Computed values

Mg-doped wurtzite ZnO with Mg on 25% of cation sites, confined to alternate (0001) planes (stress-free, Zn36Mg12O48 cell, lowest unconstrained path found for polarization reversal in 48 formula units) was studied in DFT-PBEsol (remark: not checked against measurements), where its switching barrier equals 54.4 meV per formula unit. Within r2SCAN+rVV10, monoclinic (P21/c) Hf0.5Zr0.5O2 with Ti on 37.5% of the cation sites (stress-free, one quasi-random Ti12Hf10Zr10O64 cell) (remark: not checked against measurements) is found to have a mean optical permittivity of 5.43. a 4-layer stack of BN in Ab Ca Bc Cb stacking (sites lettered from the bottom, anions in capitals) was studied in r2SCAN+rVV10 (remark: not checked against measurements), where its share of the conduction band minimum on layer 1 from the bottom equals 32 %, its share of the conduction band minimum on layer 2 from the bottom equals 39 %, its share of the conduction band minimum on layer 3 from the bottom equals 24 % and its share of the conduction band minimum on layer 4 from the bottom equals 5 %. Within LAK on r2SCAN geometries, an O atom (bonded to 4 Zn; 3.14 Å from the defect) at interstitial H (charge -1; as H on metal; nearest metals Zn at 1.6 Å, Zn at 1.8 Å, In at 2.2 Å, Zn at 2.6 Å and Zn at 3.4 Å) in In-Zn-O in the amorphous phase (In:Zn at. ratio 1:3) (remark: such values missed their lab check; a learned potential made the glass; usually not the lowest form at this charge; includes a lasting rearrangement of the glass) is found to have a quadrupole coupling C_Q of ¹⁷O of -2.18 MHz. The ligand transfer F* + HCl → Cl* + HF, which hands Cl to a top Zn atom (originally bonded to 4 F and 1 O) on fluorinated (10-10) facet of wurtzite-phase ZnO carrying 11.9 F per square nanometre (1.34 nm² cell) was studied in r2SCAN+rVV10 (remark: the surface is metastable, as it has a lower form), where its length of the new Cl-Zn bond in the product equals 2.29 Å. A C atom (in C2H6Al; bonded to 3 H and Al, and to Ru of the surface) of reacted AlMe2Cl (split into C2H6Al (on Ru) and Cl (on Al and Ru)) on bare, unpassivated (110) RuAl (coverage 1.00 per nm²) was studied in RPBE ΔSCF on r2SCAN+rVV10 geometries (remark: not checked against measurements; other products may be lower), where its core-level C 1s binding-energy shift (relative to C bonded to 3 H and Al in gaseous AlMe2Cl, after adding the adsorbate-free surface's work function) equals -1.69 eV. Gd-doped rocksalt Al0.83Sc0.17N with 8.33% of the cation sites substituted (stress-free, one quasi-random Al36Sc8Gd4N48 cell) was studied in r2SCAN+rVV10, where its effective coordination number of Al equals 5.7, its mean bond length of Al equals 2.061 Å, its effective coordination number of Sc equals 5.8, its mean bond length of Sc equals 2.168 Å, its effective coordination number of Gd equals 5.9 and its mean bond length of Gd equals 2.286 Å. Within ωB97M(2) with measured sublimation enthalpies and rev-vdW-DF2's formation energy of the solid, the reaction Rh(acac)3(g) + Al(CH3CH(CH2)CH3)3(g) → RhAl(s) + 3 CH2CCH2(g) + 6 C2H4(g) + 6 CO(g) + 6 H2(g) (acac: acetylacetonate) (remark: the same calculation in ωB97M-V missed its lab check) is found to have a reaction enthalpy at 298 K of 14.57 eV. The reaction [C4H11O3P]* + Ru(tmm)(CO)3 → [C4H11O3P]Ru(tmm)(CO)2* + CO (Ru(tmm)(CO)3 = tricarbonyl(trimethylenemethane)ruthenium) at a full inhibitor layer of butylphosphonic acid (bound by BuPO3H2 → PC4H10O3* + ½ H2; 5.4 per nm²) on bare W(110) (1.48 nm² cell, gas at 10 Pa) was studied in transition-state theory on r2SCAN+rVV10 (remark: not checked against measurements; from a constrained structure, not a true saddle; with estimated vibrations), where its log10 of the prefactor of the reaction from the adsorbed state in s⁻¹ (250 °C) equals 10.3 and its log10 of the rate constant of the reaction from the adsorbed state in s⁻¹ (250 °C) equals -51.0. Ag on Hf's site in monoclinic HfO2 (P21/c) (net spin 0 μB at charge -1 and 1 μB at charge -2) was studied in HISS (remark: such values missed their lab check), where its emission width at 0 K (electron capture at charge -1) equals 0.56 eV. Within TASK, Si on C's site near the interface of SiO2 on 4H-SiC(1-100) (0.2 Å into the amorphous SiO2 from interface 1, at a site bonded to 1 O + 3 Si) (remark: one site in one model; one charge is only metastable; the same calculation in HSE06 missed its lab check) is found to have a transition level above valence band of 4H-SiC (0/-1) of 3.43 eV and a transition level above valence band of 4H-SiC (-1/-2) of 3.82 eV. Within HSE06 on r2SCAN geometries, an In atom (neighbours O at 2.11, 2.15, 2.17, 2.19 and 2.20 Å; H at 2.39 Å; nearest metal In at 3.28 Å; 2.39 Å from the defect) at interstitial H (charge 0; as H on metal; nearest metals Zn at 1.7 Å, In at 2.4 Å, Zn at 2.8 Å, In at 2.9 Å and Zn at 3.1 Å) in In-Zn-O in the amorphous phase (In:Zn at. ratio 1:2) (remark: a learned potential made the glass; the structure isn't a minimum in HSE06; this form is never the stable one in HSE06) is found to have a net s spin on the atom (in its PAW sphere) of -0.004 electrons, a net p spin on the atom (in its PAW sphere) of 0.000 electrons and a net d spin on the atom (in its PAW sphere) of 0.006 electrons. One H2 molecule in amorphous SiOC (9 at.% C, no H, modeled as Si42C10O64) (at one cell's bottleneck, in a ring of 10 Si, 1 C and 9 O atoms, centred 2.33 Å from the nearest atom of the undisturbed glass, closest contact H to O 2.20 Å) was studied in r2SCAN+rVV10 (remark: not checked against measurements; the glass is a bond-switching model), where its barrier to permeation (highest point of the easiest path through the glass, relative to the free gas) equals 0.13 eV, its barrier to diffusion (highest point of the easiest path through the glass, relative to the lowest site) equals 0.26 eV and its zero-point correction to the barrier to permeation equals 0.12 eV. gaseous TaCl4(OtBu)⁻ (doublet, anion of: (tert-butoxo)tetrachlorotantalum) was studied in ωB97X-D3(BJ), where its highest Hirshfeld spin population on one Cl atom equals 0.06 and its Hirshfeld spin population on the tert-butoxo ligand equals 0.00. the decomposition of surface-bound SiI(CH3)3 to surface-bound Si(CH3)3 and iodine adatom on Mo(110) was studied in harmonic transition-state theory on rev-vdW-DF2 (remark: this method missed its lab check on barriers), where its log10 of the forward rate constant in s⁻¹ (200 °C) equals 10.7, its log10 of the forward rate constant in s⁻¹ (300 °C) equals 11.0, its log10 of the forward rate constant in s⁻¹ (400 °C) equals 11.2, its log10 of the backward rate constant in s⁻¹ (300 °C, per site at unit coverages) equals -3.9 and its log10 of the reaction probability per collision from the gas (300 °C) equals 0.0. Within DFT-r2SCAN, O vacancy in amorphous HfO2 stack with Pt(111) electrodes (2.1 Å from the electrode's outer plane at interface 1, at a site bonded to 2 Hf + 1 Pt, 9.9×10¹³ per cm²) (remark: one site in one model; includes a wider rearrangement of the stack; not checked against measurements) is found to have a formation energy at the electrode's Fermi level (against O2 molecules) of 2.26 eV and a scavenging energy to move this site's O into the electrode (negative if favourable) (between the electrode's inner atoms) of 3.28 eV. An In atom (neighbours O at 2.15, 2.16, 2.18, 2.22 and 2.61 Å; H at 1.90 Å; nearest metal In at 3.06 Å; 1.9 Å from the defect) at an O vacancy holding one H (charge +1; as H on metal; the missing O was bonded to 3 In; nearest metals In at 2.1 Å, In at 2.3 Å, In at 2.4 Å, In at 2.9 Å and Zn at 3.2 Å) in amorphous indium gallium zinc oxide with an atomic ratio of In:Ga:Zn = 10:1:1 was studied in r2SCAN ΔSCF (remark: not checked against measurements; a learned potential made the glass; without the cell's charged background, about 0.2 eV higher per unit of positive charge), where its core-level In 3d binding-energy shift (relative to its element's mean in the defect-free film) equals 0.64 eV. Within DFT-r2SCAN, thiospinel NiCo2S4 (r2SCAN structure) is found to have a mean Fermi velocity of 3.34 ×10⁵ m/s. An In atom (with a share of the trapped electrons; neighbours O at 2.15, 2.25, 2.31 and 2.47 Å; nearest metal In at 3.02 Å; 2.59 Å from the defect) at interstitial H (charge -1; as a hydroxyl; nearest metals Zn at 2.3 Å, In at 2.5 Å, In at 2.6 Å, In at 2.7 Å and In at 2.9 Å) in melt-quenched amorphous InGaZnO4 (quench rate 270 K/ps) was studied in DFT-r2SCAN (remark: not checked against measurements; a learned potential made the glass; metals trap two of the electrons, and in HSE06 such forms are almost never as stable as charge +1; without the cell's charged background, about 0.2 eV higher per unit of positive charge; with the core hole its sign may differ), where its initial-state In 1s binding-energy shift (relative to its element's mean in the defect-free film) equals 0.51 eV and its initial-state In 1s binding-energy shift (relative to the same atom without the defect) equals 0.03 eV. Within DFT-HSE06, an undercoordinated C site (three Si neighbors, one dangling bond) to which F has been added near the boundary between Al2O3 and 4H-SiC(0001) (1.1 Å into the 4H-SiC from interface 2, the C face, (000-1), of 4H-SiC against Al2O3) (remark: one site in one model; the site was built around H, so may be tight; a lower structure may be missing; the passivant also bonds to other atoms; not checked against measurements) is found to have a passivation reaction energy (negative if exothermic) exchanging atoms with F2 molecules (Fermi level at mid-gap of 4H-SiC) of -2.26 eV and a passivation reaction energy (negative if exothermic) from HF, releasing 1/2 H2 (Fermi level at mid-gap of 4H-SiC) of 0.65 eV. Within r2SCAN ΔSCF on r2SCAN+rVV10 geometries, a surface Al atom (bonded to 3 N, and to O of the adsorbate; 0.1 Å below the adsorbate-free surface's top heavy atom) beside intact adsorbed acetylacetone (enol) on bare, unpassivated (10-10) AlN (coverage 1.08 per nm²) (remark: its lab check passed, but had no case like this; at best metastable, as a reacted form is lower) is found to have a core-level Al 2p3/2 binding-energy shift (relative to the substrate's own line) of 0.54 eV, an initial-state part of the Al 2p3/2 shift (relative to the substrate's own line) of 0.28 eV and a final-state (screening) part of the Al 2p3/2 shift (relative to the substrate's own line) of 0.26 eV. the gas-phase dissociation PH2Me → PHMe + H was studied in CCSD(T)//ωB97X-D3(BJ) (remark: not checked against measurements), where its bond dissociation energy at 0 K equals 3.42 eV. aqueous Si-H hydrolysis of the SiGe model cluster Si(GeH3)2F-H by H2O (3 further explicit waters, in pure water, associative path) was studied in LC-ωPBE-D3(BJ)/SMD//B3LYP-D4 (remark: this method missed its lab check), where its Gibbs energy barrier at 25 °C (largest rise from the reactants or any minimum reached first) equals 77.7 kJ/mol and its log10 of the Eyring rate per bond in s⁻¹ (25 °C, in pure water) equals -0.8. Within ωB97X-D3(BJ), gaseous Sn(SiH3)3 (name: tris(silyl)tin) is found to have a zero-point energy of 2.037 eV. An ordered monolayer of the carboxylic acid C13H26O2 (R-COOH → RCOO* + ½ H2, R = dodecyl) on clean tantalum (110) surface (5.21 molecules per nm², 2 per cell) was studied in r2SCAN+rVV10 on rev-vdW-DF2 geometries (remark: not checked against measurements; a carboxylate has bent over, and binds through its carbon too), where its reaction energy per molecule (from the uncoated surface and the gas, negative if favourable) equals -3.81 eV. The reaction 1/2 F2(g) → F(surface) on originally adsorbate-free NiSi(010) (space group setting Pnma, shortest cell edge b) after an uptake of 14.2 F atoms/nm² (1.13 nm² cell) was studied in r2SCAN+rVV10 (remark: not checked against measurements; a rebuilt layer, which a real surface needn't reach; the starting surface has a lower form), where its mean reaction energy (from zero up to this coverage) equals -4.25 eV and its mean reaction energy (from 10.6 per nm² up to this coverage) equals -4.17 eV. Within r2SCAN+rVV10, Lu-doped polar orthorhombic ZrO2 (Pca2₁) with Lu on 18.8% of cation sites and charge-compensating vacancies on 4.69% of O sites (stress-free, one quasi-random Zr26Lu6O61 cell) (remark: not checked against measurements; the polar phase is strongly distorted) is found to have a Hill bulk modulus of 199 GPa and a Hill shear modulus of 85 GPa. The reaction O-H* + SiHCl3 → O-SiHCl2* + HCl on non-crystalline SiO2 with 4.1 surface OH groups per square nanometer (1.45 nm² cell, gas at 10 Pa) was studied in transition-state theory on rev-vdW-DF2//r2SCAN+rVV10 (remark: this method missed its lab check on sticking probabilities; one patch of a glass that a learned potential made; the adsorbed and transition states count from slightly different forms of the surface; the reference surface relaxed to a lower form; the slab has a lower form), where its log10 of the net rate per site in s⁻¹, ignoring competing reactions (150 °C) equals -4.8, its log10 of the net rate per site in s⁻¹, ignoring competing reactions (250 °C) equals -4.2, its log10 of the net rate per site in s⁻¹, ignoring competing reactions (350 °C) equals -3.8 and its log10 of the net rate per site in s⁻¹, ignoring competing reactions (450 °C) equals -3.5. Within optB88-vdW//rev-vdW-DF2, the reaction Ta(N(CH3)2)2N* → Ta(N(CH3)2)N* + N(CH3)2* on N-terminated ε-TaN(10-11) (remark: this method puts whole depositions too far uphill) is found to have a reaction energy (each species adsorbed separately) of 0.42 eV. CH3CH2CH2CH adsorbed on Sc/Si-terminated ScSi(010) (axes c < a < b) was studied in rev-vdW-DF2 (remark: the program warned about an electronic state), where its net Bader charge on the adsorbate equals -1.36 e, its work function change on adsorption (one adsorbate per 1.16 nm²) equals -0.11 eV and its highest harmonic wavenumber of the adsorbate equals 2997 cm-1. gaseous AlMe2(NEt2) (name: (diethylamido)dimethylaluminium) was studied in ωB97X-D3(BJ), where its Hirshfeld charge on the Al atom equals 0.56 e, its Hirshfeld charge on each methyl ligand equals -0.19 e and its Hirshfeld charge on the diethylamido ligand equals -0.18 e. The reaction Ni* + TMEDA(g) → Ni(TMEDA)* (TMEDA = tetramethylethylenediamine) at a top Ni atom (originally bonded to 5 Cl) on NiCl2(10-14) (1.44 nm² cell) was studied in HSE06-D3(BJ)//r2SCAN+rVV10 (remark: not checked against measurements), where its reaction energy of the ligand's uptake equals -1.69 eV.